Calculated properties

| Crystal | Case | experiment | Functional | Remark | Result |
|---|---|---|---|---|---|
| F/α-cristobalite SiO2(101) at a coverage of 4.9 nm⁻² | etch step (*O)SiF3 + HF(g) + H2O(g) → *OH + H2O(g) + SiF4(g) (HF breaking the last Si-O back bond, with H2O as the proton's relay; once the site has reacted with 2 HF), 1.63 nm² supercell | - | HSE06-D3(BJ)//r²SCAN+rVV10 with a CCSD(T) cluster correction | r2SCAN+rVV10 missed its lab check on barriers; a higher saddle may lie on the way; the saddle covers only a later part of the step; the saddle covers only part of the step | reverse activation energy relative to the adsorbed products 0.88 eV |
| Si0.5Ge0.5(100)-(2×1), with one Cl on each dimer atom | etch step (*Ge)SiCl3 → *GeCl + SiCl2(g) (SiCl2 leaving; once the site has reacted with 2 Cl2), at the Si that starts bonded to Cl at 2.07, Cl at 2.07, Cl at 2.08, Cl at 2.69 and Ge at 2.55 Å, whose 2.07 Å bond breaks, whose 2.55 Å bond breaks, 1.22 nm² cell | - | RPBE//r²SCAN+rVV10 | not checked against measurements; includes the strain of a crowded layer; may include the relief of strain in an etched pit; one random arrangement of the alloy; other bonds change too | reaction energy (to the adsorbed products, before desorption) 0.23 eV |
| S_W defect in freestanding single-layer 2H-WS2 at +2% biaxial strain | - | - | rev-vdW-DF2 | such values missed their lab check | transition level ε(+/0) measured from the VBM -0.22 eV; transition level ε(+/0) measured down from the CBM 1.67 eV; charge-state transition energy E(+1/0) on the absolute vacuum scale -6.08 eV; transition level ε(0/-) measured from the VBM 1.32 eV; transition level ε(0/-) measured down from the CBM 0.13 eV; charge-state transition energy E(0/-1) on the absolute vacuum scale -4.54 eV |
| single gas-phase pair of neutral Mn and As atoms | lowest electronic state found, relative to the separated-atom limit | - | scalar-relativistic CCSD(T) | not checked against measurements | interaction energy ΔE_int at 0.4 Å 2656.9 eV; interaction energy ΔE_int at 0.45 Å 1839.9 eV; interaction energy ΔE_int at 0.5 Å 1314.2 eV; interaction energy ΔE_int at 0.6 Å 732.6 eV; interaction energy ΔE_int at 0.7 Å 443.8 eV; interaction energy ΔE_int at 0.8 Å 275.3 eV |
| zinc-blende indium phosphide | Au_In, total magnetic moment 3 μB for q = +1 and 2 μB for q = 0 | InP (F-43m): defect level below the conduction band 0.55 eV (for Au, donor, isolated substitutional, DLTS), defect level below the conduction band 0.55 eV (for Au, donor, substitutional, DLTS) | DD-r²SCAN | the spin is unsure | transition level ε(+/0) measured from the VBM 0.11 eV; transition level ε(+/0) measured down from the CBM 1.37 eV |
| amorphous In-Ga-Zn oxide (In:Ga:Zn = 5:1:6) | Zn atom (bonded to 4 O; 3.29 Å from the defect) at an O vacancy holding two H (charge 0; as two H on metals; the missing O was bonded to 1 In and 3 Zn; nearest metals Zn at 1.9 Å, Zn at 1.9 Å, In at 2.1 Å, Zn at 2.2 Å and In at 3.6 Å) | - | HSE06 on r²SCAN geometries | such values missed their lab check; a learned potential made the glass; the sign means little, as η is near 1 | ⁶⁷Zn NQCC (C_Q) 12.5 MHz |
| gas-phase dissociative ionization e⁻ + GaH(OMe)2 → Ga(OMe)2⁺ + H + 2 e⁻ | - | - | PBE0-D3(BJ)//ωB97X-D3(BJ) | not checked against measurements | thermochemical threshold Eth(0 K) 10.66 eV |
| 4H-polytype SiC, (000-1) surface with bilayer steps, remaining dangling bonds terminated by H | reaction CH3Cl(g) → CH3* + Cl* (dissociative adsorption; CH3 goes to the Si atom and Cl to the C atom) at an atom of a step's edge and the lower terrace's nearest (bare Si and bare C), surface cell area 2.62 nm² | - | transition-state theory on HSE06-D3(BJ)//r²SCAN+rVV10 | r2SCAN+rVV10 missed its lab check on barriers; a lower path may exist | log₁₀ of the rate of crossing the barrier from the gas, per free site, in s⁻¹, at p = 1 Torr and T = 1100 °C 2.0; log₁₀ of the rate of crossing the barrier from the gas, per free site, in s⁻¹, at p = 1 Torr and T = 1350 °C 2.1; log₁₀ of the rate of crossing the barrier from the gas, per free site, in s⁻¹, at p = 1 Torr and T = 1600 °C 2.2; log10 of the surface reaction rate constant in s⁻¹, starting from the adsorbed state, at 1100 °C 9.8; log10 of the surface reaction rate constant in s⁻¹, starting from the adsorbed state, at 1350 °C 10.2; log10 of the surface reaction rate constant in s⁻¹, starting from the adsorbed state, at 1600 °C 10.6 |
| an isolated pair of neutral P and Kr atoms | lowest electronic state found, spin-unrestricted | - | scalar-relativistic r²SCAN | - | number of unpaired electrons (nα − nβ) at r = 1.8 Å 1; number of unpaired electrons (nα − nβ) at r = 2 Å 1; number of unpaired electrons (nα − nβ) at r = 2.2 Å 1; number of unpaired electrons (nα − nβ) at r = 2.4 Å 3; number of unpaired electrons (nα − nβ) at r = 2.6 Å 3; number of unpaired electrons (nα − nβ) at r = 2.8 Å 3 |
| gaseous IO | name: iodine monoxide | - | binary-encounter-Bethe (BEB) theory on Hartree-Fock orbitals with an ωB97M-V threshold | not checked against measurements | total electron-impact ionization cross section Q_ion(10 eV) 0.00969 Å²; total electron-impact ionization cross section Q_ion(12 eV) 0.413 Å²; total electron-impact ionization cross section Q_ion(15 eV) 1.28 Å²; total electron-impact ionization cross section Q_ion(20 eV) 2.63 Å²; total electron-impact ionization cross section Q_ion(30 eV) 4.41 Å²; total electron-impact ionization cross section Q_ion(50 eV) 5.72 Å² |
| ZnO (P63mc) with F on 2.78% of the O sites (1.2×10²¹ cm⁻³) | periodic array of neutral dopants, at the undoped r2SCAN lattice, no spin-orbit coupling | - | r2SCAN meta-GGA | not checked against measurements | ΔE_VBM (doped minus undoped, host cores aligned) -0.019 eV; spectral weight retained by the valence band edge 92 %; projection of the VBM state onto F 0.1 %; CBM shift upon doping, with host-core alignment -0.080 eV; unfolded spectral weight of the conduction band minimum 99 %; percentage contribution of fluorine to the conduction band minimum (CBM) 0.6 % |
| clean (001) surface of germanium with 2×1 periodicity | reaction Ge2H6(g) → GeH3* + GeH3* (dissociative adsorption; the two halves go to facing atoms of two dimer rows) at whichever two nearby dimer atoms give the lowest path (bare Ge and bare Ge), surface cell area 2.56 nm² | - | r²SCAN+rVV10 | - | d_Ge–Ge in the final state (FS), shorter of two bonds formed 2.43 Å; maximum length of the two newly formed Ge-Ge bonds in the product state 2.43 Å |